formula, space group, case, theory, remark, result
SiH₂N(CH₃)₂* → N(CH₃)₂* + SiH₂* on Ru/Si-terminated RuSi(110) with the CsCl structure, -, -, RPBE//rev-vdW-DF2, the saddle has no imaginary mode on a rigid slab, activation barrier from the adsorbed reactant 1.13 eV
unsupported 6-cation-layer (001) slab cleaved from ferroelectric o-ZrO₂ (Pca21), -, "[001] polar axis, two-sided H₂O adsorption, 4 per side per 27 Å² cell, sides defined by the as-cut polarization", HSE06 on r2SCAN+rVV10 geometries, "not checked against measurements; the film left that phase as it relaxed, and what it became depends on the search; some molecules are loosely bound and turn easily; sensitive to the arrangement of H; the k-mesh can miss a band edge", ionisation energy (polarization's positive face) 6.11 eV; ionisation energy (polarization's negative face) 7.65 eV; electron affinity (polarization's positive face) 1.08 eV; electron affinity (polarization's negative face) 2.61 eV; calculated band gap (counting any surface states) 5.03 eV
anatase TiO2, I41/amd, interstitial H, DD-RSH-CAM, -, "distance from the H atom to its nearest neighbour, O (charge +1) 0.96 Å; distance from the H atom to its nearest neighbour, O (charge 0) 0.96 Å"
the aqueous equilibrium [Ru(NO3)2(H2O)4]⁺ + NO3⁻ ⇌ [Ru(NO3)3(H2O)3] + H2O, -, "ligand, in any protonation state: nitrate", r2SCAN-D4/SMD//B3LYP-D4 with no outer waters, the same calculation in ωB97M-V/SMD missed its lab check; the method's mean absolute error on like measurements is 8.8 log units, log10 of the binding constant at 25 °C 5.1
wurtzite Al₀.₆₇Sc₀.₃₃N in which Zn replaces 4.17% of the cations and O replaces 4.17% of the anions, -, "zero external stress, random alloy modelled by one Al₃₀Sc₁₆Zn₂N₄₆O₂ SQS, no domain walls", PBEsol, not checked against measurements, "piezoelectric constant e33 3.08 C/m²; piezoelectric constant e31 -0.78 C/m²; piezoelectric constant e15 -0.24 C/m²; piezoelectric constant e31,f of a clamped film -3.16 C/m²"
gas-phase reaction IrI3 → IrI2 + I, -, -, r2SCAN+rVV10//PBE0-D3(BJ), not checked against measurements; a ground state's spin is unsure; spin-orbit coupling is treated only roughly, reaction enthalpy at 298 K 185.4 kJ/mol
amorphous SiO2 with 1.4 free OH per nm², -, "one impact of a neutral 15 eV Ar atom, incident along the normal, aimed at a point 0.1 Å from the middle of the widest gap between the top atoms, on a line that passes 0.78 Å from O 3.4 Å below the top and 1.48 Å from Si 3.7 Å below the top, slab at 0 K, depths below the host's highest atom, negative above it", r2SCAN molecular dynamics, "one trajectory, not a mean; a learned potential made the glass", distance from the projectile to its nearest atom (at 68.8 fs) 2.28 Å; distance from the projectile to its nearest atom (at 125.8 fs) 2.85 Å; distance from the projectile to its nearest atom (at 166.3 fs) 2.28 Å; distance from the projectile to its nearest atom (at 208.3 fs) 2.56 Å; distance from the projectile to its nearest atom (at 250.3 fs) 3.36 Å
polar o-Hf₀.₅Zr₀.₅O₂ co-doped on the cation sublattice with Ca (6.25%) and W (6.25%), -, "0 GPa, Hf₁₄Zr₁₄Ca₂W₂O₆₄ quasirandom supercell, single configuration", HSE06, not checked against measurements, mean optical permittivity 4.58